Simulation summary

MACE-MPA-0 (machine-learned potential) gives MnFe4Co3 in Cmm2, orthorhombic (+0.75% biaxial strain in the (001) plane) an energy relative to the unstrained cell of 1.295 meV/atom and a mean in-plane stress, positive in tension of 2.357 GPa. SevenNet-l3i5 (machine-learned potential) gives TaNbC2 in P4/mmm, tetragonal (+1.5% biaxial strain in the (110) plane, other dimensions held) an energy relative to the unstrained cell of 11.98 meV/atom and a mean in-plane stress, positive in tension of 10.90 GPa.